First-principles data

According to r²SCAN, Ni replacing Si at a (011) twin boundary in NiSi (MnP-type) (segregant areal density 1.51 nm^-2) (remark: not checked against measurements; the solute's site lies off the boundary plane) has a segregation energy relative to the equivalent site in bulk NiSi (negative if bound), most stable site of 0.09 eV.